Simulation summary

RPBE gives Cl diffusion along the Σ9 (114)[1-10] symmetric tilt grain boundary in fcc Rh (remark: the same calculation in r2SCAN missed its lab check) a ΔE for moving the solute from its most stable bulk Rh site to the segregation site (negative = downhill) of -0.86 eV.

DFT (r2SCAN) predicts that F diffusion along the coincidence interface of Rh(111) with TiN(001) (matched at 16:11 surface cells, rotated by 4.3°, TiN strained by 2.4% and -0.8%) (remark: this method missed its lab check; an idealized interface) has a ΔE for moving the solute from its most stable bulk Rh site to the segregation site (negative = downhill) of -2.52 eV.